DFT results

| Formula | System | Theory | Ge-Si distance at the transition state (a bond that the reaction forms) [Å] | H-Si distance at the transition state (a bond that the reaction forms) [Å] | Ge-H distance at the transition state (a bond that the reaction breaks) [Å] | Lower bound on the transition state's imaginary frequency [cm-1] |
|---|---|---|---|---|---|---|
| H-terminated Si(110) except at the reaction site | reaction Ge2H6(g) → Ge2H5* + H* (dissociative adsorption) at two top atoms that surface each other across a trough (bare Si and bare Si), 1.25 nm² cell | r2SCAN+rVV10 | 3.43 | 1.68 | 1.71 | 60 |